Calculated properties

Crystal  Symmetry  Case  Theory  Remark  Result
amorphous indium gallium zinc oxide (In:Ga:Zn = 1:2:1 in atomic ratio) with interstitial chlorine  -  site-averaged, Fermi level at the conduction band minimum (n-type limit), ½Cl₂ reference  HSE06 (relaxed in HSE06)  a learned potential made the glass; not checked against measurements  ΔE_f (charge -1) -0.94 eV
Ir(CH3C(O)CC(CH3)O)(acac)2 adsorbed on Ir(111)  -  acac: acetylacetonate  RPBE//rev-vdW-DF2  the same calculation in rev-vdW-DF2 missed its lab check  formation energy referenced to solid Ir and gas-phase CH₄, H₂O and H₂ 22.19 eV
an interstitial O2 molecule in amorphous InGaZnO4  -  at a site beside a void where it rests at charge 0 as a triplet O2 molecule, with O bonded to Zn at 2.47 Å, and O bonded to In at 2.52 Å, In at 2.59 Å, Fermi level at the conduction band minimum, against O2 gas  DD-PBE0  a learned potential made the glass; not checked against measurements, and a related check on crystals missed; without dispersion; one site in one model  ΔE_f (charge 0) 1.34 eV; ΔE_f (charge -1) 0.00 eV; ΔE_f (charge -2) -1.07 eV
Mo(cyclo[CCHCHCHCH])(CO)₂(NO)/Mo(321)  -  -  rev-vdW-DF2  this method missed its lab check  formation energy with Mo(s), CH₄(g), H₂O(g), NH₃(g) and H₂(g) as reference species 5.68 eV
tantalum aluminum carbide (Ta₂AlC)  P6₃/mmc  neutral vacant aluminum site  r2SCAN  not checked against measurements  formation energy referenced to bulk Al 2.94 eV
Ni(PF₃) adsorbed on the Ni/Si-terminated NiSi(111) surface  -  -  RPBE//rev-vdW-DF2  the same calculation in rev-vdW-DF2 missed its lab check  formation energy referenced to solid Ni and gas-phase HF, PH₃ and H₂ -2.76 eV
extra O atom at an interstitial site near the amorphous HfO₂/amorphous SiO₂ interface  -  2.2 Å into the amorphous SiO2 from interface 2, bonded to 1 O + 1 Si at charge 0, bonded to 1 Hf + 1 Si at charge -2, Fermi level at the VBM of amorphous HfO2, against O2 molecules  HSE06  one site in one model; includes a wider rearrangement of the stack; not converged with the cell's size; not checked against measurements  ΔE_f, charge state -2 3.96 eV
CH* on Ru(101̄5)  -  -  r2SCAN+rVV10//rev-vdW-DF2  the same calculation in rev-vdW-DF2 missed its lab check  formation energy relative to CH₄(g) and H₂(g) 0.41 eV